{"formula": "CrNi6Cu", "sg": "P4/mmm, No. 123", "xc": "r2SCAN meta-GGA", "bandwidth of hyperbolic dispersion [eV]": 0.00, "mean imaginary part of the interband dielectric function from 800 to 2500 nm": 71}
{"formula": "CaScGa2Al2", "sg": "P-3m1, No. 164", "xc": "r2SCAN meta-GGA", "bandwidth of hyperbolic dispersion [eV]": 0.00, "mean imaginary part of the interband dielectric function from 800 to 2500 nm": 35}
{"formula": "KMnTc2O8", "sg": "P-3m1, No. 164", "xc": "r2SCAN meta-GGA", "bandwidth of hyperbolic dispersion [eV]": 0.00, "mean imaginary part of the interband dielectric function from 800 to 2500 nm": 0.52}
{"formula": "BaPd2Si", "sg": "Pnma, No. 62", "xc": "r2SCAN meta-GGA", "bandwidth of hyperbolic dispersion [eV]": 0.00, "mean imaginary part of the interband dielectric function from 800 to 2500 nm": 23}
{"formula": "Sr3Pd4Al2", "sg": "C2/m, No. 12", "xc": "r2SCAN meta-GGA", "bandwidth of hyperbolic dispersion [eV]": 0.00, "mean imaginary part of the interband dielectric function from 800 to 2500 nm": 34}
{"formula": "Sn4SbAsSe2", "sg": "P2/m, No. 10", "xc": "r2SCAN+rVV10", "bandwidth of hyperbolic dispersion [eV]": 0.00, "mean imaginary part of the interband dielectric function from 800 to 2500 nm": 14}
{"formula": "Sc4IrPt2", "sg": "R-3m", "xc": "r2SCAN meta-GGA", "bandwidth of hyperbolic dispersion [eV]": 0.00, "mean imaginary part of the interband dielectric function from 800 to 2500 nm": 26}
{"formula": "Nb2V3Al", "sg": "P63/mmc", "xc": "r2SCAN meta-GGA", "bandwidth of hyperbolic dispersion [eV]": 0.00, "mean imaginary part of the interband dielectric function from 800 to 2500 nm": 53}